DFT results

Ga3AlP4 (space group P-43m), Fe on Ga's site, an ordered alloy; HSE06 hybrid DFT (remark: this method missed its lab check); highest stable charge q 0.00 e; lowest charge state that is stable -1 e
cubic ordered Mg$_{0.25}$Zn$_{0.75}$Se (space group P$\bar{4}$3m, cubic), interstitial Co atom, an ordered alloy; DD-RSH-CAM (remark: a lower state may be missing; a further charge may be stable; this method missed its lab check); highest stable charge q 2 e; lowest charge state that is stable 0.00 e
tetragonal perovskite barium titanate, vanadium atom occupying a Ti lattice site; r2SCAN with HSE06 band edges (remark: the perfect host is probably unstable at 0 K; this method missed its lab check); highest stable charge q 1 e; lowest charge state that is stable -2 e
2H-MoTe2 (space group P63/mmc), Zn on Mo's site; r2SCAN+rVV10 with HSE06 band edges (remark: a charge may not be stable; a further charge may be stable); highest stable charge q 2 e; lowest charge state that is stable -2 e
α-bismuth selenide, Zr atom occupying a Bi lattice site; DD-RSH-CAM (remark: a further charge may be stable; this method missed its lab check); highest stable charge q 1 e; lowest charge state that is stable 0.00 e